Computed values

At the mBEEF level, hexagonal HfNbCN (P-6m2) shows a density of states within about 0.2 eV of the Fermi level of 0.154 states/eV per atom.
At the mBJ level, K2SrMgBi2 (P-4m2) (remark: doubtful) shows a hole mass (harmonic mean over directions) of 2.192 m_e.
At the PET-OMat-S (machine-learned potential) level, trigonal MgCdHg4Te6 (P3m1) ((0001) biaxial strain, ε = +1%) shows an energy relative to the unstrained cell of 1.549 meV/atom and a mean in-plane stress, positive in tension of 0.681 GPa.
According to mBEEF, Sr3La3AlGa2Si3 (C2) has a density of states within about 0.4 eV of the Fermi level of 0.499 states/eV per atom.
At the MS2 level, tetragonal CuSc2ZrO (P4/mmm) shows a calculated band gap of 0.0 eV.
At the r2SCAN meta-GGA level, tetragonal Pd2AuAl (P4/mmm) shows a volume of 15 Å³/atom.
According to HSE06 hybrid DFT, tetragonal Pb2ScTaO6 (lead scandium tantalum oxide) (P4/mmm) (in the unit cell of Pb2AlTaO6) has a mean distance to the nearest neighbour of 2.082 Å and a mean distance from the Sc site to its 6 nearest neighbours of 1.986 Å.
At the PET-MAD-S 1.6 (machine-learned potential) level, SrZn2F6 (P-31m) (+2% uniaxial strain along [1-100], other dimensions held) shows an energy relative to the unstrained cell of 2.048 meV/atom and a uniaxial stress, positive in tension of 2.260 GPa.
At the GGA-PBEsol level, Na3In3SeS5 (P31m) (at 1.5 GPa) (remark: without LO-TO splitting) shows a highest zone-center phonon frequency of 282 cm-1.
At the r2SCAN meta-GGA level, Cs2Be2Br5Cl (Cm) shows a formation energy of -1.7 eV/atom.
According to r2SCAN meta-GGA, orthorhombic ordered Hf1.5Ti0.5CN (Pmm2) (in the unit cell of Hf3ZrC2N2) has a mean distance to the nearest neighbour of 2.270 Å and a mean distance from the Ti site to its 6 nearest neighbours of 2.305 Å.
According to HSE06 hybrid DFT, tetragonal Cs2PbBr3I (I4mm) has a calculated band gap of 2.8 eV.
According to GGA-PBEsol, tetragonal TiZn2Si (P4/mmm) has a phonon-limited resistivity at 300 K of 8 μΩ cm.
According to GGA-PBEsol, trigonal GaBNSb (P3m1) has a density of states within about 0.2 eV of the Fermi level of 0.138 states/eV per atom, a shear modulus (Hill average) of 64.58 GPa, a Young's modulus (Hill average) of 162.1 GPa, an elastic constant C11 of 212.1 GPa, an elastic constant C12 of 75.76 GPa and an elastic constant C13 of 36.48 GPa.
At the r2SCAN meta-GGA level, monoclinic ZrMoSe4 (C2/m) shows a density of states within about 0.2 eV of the Fermi level of 0.294 states/eV per atom, a spin polarisation near the Fermi level of 89.52 % and a largest spin moment on one atom of 1.742 μB.
At the GGA-PBEsol level, TiCoSi (P4/nmm) (at 15 GPa) shows a density of states within about 0.2 eV of the Fermi level of 0.803 states/eV per atom.
When unstrained ZnO (phase not stated) is measured, the band gap is 3.37 eV (bulk literature value). At the evGW0@r2SCAN level, ZnO (P42/mnm) (+0.8% uniaxial strain along [001]) shows a calculated band gap of 2.8 eV.
At the GGA-PBEsol level, hexagonal ordered LaCuGe0.5Sn0.5 (P-6m2) shows a volume of 23 Å³/atom.
According to SevenNet-l3i5 (machine-learned potential), Mg3Pt2Ag (P4/mmm) (remark: without LO-TO splitting) has a highest zone-center phonon frequency of 301 cm-1.
According to mBEEF, rhombohedral Al2Ni3In (R-3m) (remark: doubtful: it includes the strain energy of another functional's geometry) has a formation energy of -0.2 eV/atom.
According to BEEF-vdW, rhombohedral In5NAs3Sb (R3m) (at 2 GPa) has a density of states within about 0.2 eV of the Fermi level of 0.101 states/eV per atom.
At the r2SCAN meta-GGA level, monoclinic ordered Hf3Ta0.5Nb0.5Al2 (C2/m) shows a formation energy of -0.3 eV/atom.
At the r2SCAN+SOC level, hexagonal Ca3ZnAl3Ge2 (P-62m) shows a density of states within about 0.2 eV of the Fermi level of 0.307 states/eV per atom.
At the DFT-LDA level, cubic Mg2AuIn (Fm-3m) (remark: doubtful) shows a mean Fermi velocity of 13.39 10⁵ m/s.